## Ti2NbWN2 (P4mm, no. 99)
DFT (LDA) results
computed band gap: 0.00 eV

## Hf2ZrS3Se3 (P3m1, no. 156), 2 GPa
HSE06+D3(BJ) results
computed band gap: 0.67 eV

## Ti4S7Te (R3m, no. 160)
DFT-HSE06 results
computed band gap: 0.44 eV

## LiSn2Br5 (P1, no. 1)
DFT-PBEsol results
computed band gap: 1.74 eV